Computed values

Task: estimate the GGA-PBE result for the (110) niobium nitride surface (space group I41md) (d_slab = 7.2 Å).
Answer: electron affinity (EA) 2.69 eV

Task: estimate the LAK result for the (110) titanium orthosilicate surface (space group Imm2) (d_slab = 4.9 Å).
Answer: electron affinity (EA) 5.65 eV

Q: What does GGA-PBEsol give for the (100) BaAl2Te4 surface (space group I422) (d_slab = 16.9 Å)?
A: The electron affinity (EA) is 3.73 eV.

Task: estimate the GGA-PBEsol result for the (11-20) In3NPAs surface (space group P3m1) (d_slab = 8.0 Å).
Answer: electron affinity (EA) 4.50 eV

Q: What does r2SCAN+D3(BJ) give for a sheet of PbGa2GeTe2 (space group C2/m) (1 layer)?
A: The electron affinity (EA) is 4.32 eV.

Q: What does GGA-PBE give for the (001) aluminum tantalate surface (space group P2/c) (d_slab = 9.9 Å)?
A: The electron affinity (EA) is 3.79 eV.

Q: What does GGA-PBE give for the (100) surface of Sc3Al2N5 (space group C2/m) (3.5 Å film)?
A: The electron affinity (EA) is 3.93 eV.

Q: What does r²SCAN give for a 2D sheet of Si2Ge2H (Br-terminated in place of the outermost H)?
A: The electron affinity (EA) is 4.96 eV.

Task: estimate the GGA-PBE result for a (110) slab of cesium chloride (slab thickness of about 14 Å).
Answer: electron affinity (EA) 1.00 eV

Q: What does GGA-PBE give for a 2D sheet of FePTe3?
A: The electron affinity (EA) is 4.65 eV.

Q: What does PBE+D3(BJ) give for a 2D sheet of AlNbAs2Br2 (space group Pm) (2-layer) (remark: doubtful)?
A: The electron affinity (EA) is 5.16 eV.

Q: What does LDA give for a 2D sheet of germanium carbide (space group P63/mmc) (4-layer)?
A: The electron affinity (EA) is 4.54 eV.

Task: estimate the r2SCAN+D3(BJ) result for a 2D sheet of SiH (space group P-3m1) (5-layer).
Answer: electron affinity (EA) 3.00 eV

Task: estimate the HSE06@PBE result for the (010) surface of In3AlAs4 (space group Cm) (4.2 Å film).
Answer: electron affinity (EA) 3.37 eV

Task: estimate the HSE result for the (010) Na3In2CoO6 surface (space group C2/m) (d_slab = 14.1 Å).
Answer: electron affinity (EA) 2.73 eV

Q: What does GGA-PBE give for the (0001) phenacite-type germanium nitride surface (d_slab = 4.6 Å)?
A: The electron affinity (EA) is 5.67 eV.

Task: estimate the BLYP result for a (111) slab of sodium sulphide (about 11 Å thick, with lithium in place of the outermost sodium).
Answer: electron affinity (EA) 1.77 eV

Q: What does r²SCAN give for the (11-20) ordered Sn0.25Si0.75 surface (space group P3m1) (6.1 Å slab, dangling bonds saturated with H)?
A: The electron affinity (EA) is 3.01 eV.

Q: What does PW91 give for the (100) ordered Si0.5Ge0.5O2 surface (space group Cmmm) (d_slab = 9.2 Å)?
A: The electron affinity (EA) is 5.54 eV.

Q: What does HSE06+D3(BJ) give for a 2D sheet of ordered Sb2S1.5Se1.5 (space group Pm) (2-layer)?
A: The electron affinity (EA) is 4.00 eV.

Q: What does HSE03 give for As substituting for S in a sheet of GaS (under +1.2% of biaxial strain in its plane, 12.5% As) (remark: doubtful)?
A: The electron affinity (EA) is 5.72 eV.

Q: What does AM05 give for the (010) surface of InGaAsP (space group Pmc21) (21.5 Å film)?
A: The electron affinity (EA) is 4.06 eV.

Q: What does PBE+D3(BJ) give for the (10-10) wurtzite cadmium oxide surface (d_slab = 6.3 Å)?
A: The electron affinity (EA) is 5.15 eV.

Task: estimate the WC result for the (110) aluminum nitride surface (space group F-43m) (d_slab = 4.7 Å).
Answer: electron affinity (EA) 3.59 eV
As measured, AlN (wurtzite, P63mc) has an electron affinity of 1.9 eV (298 K).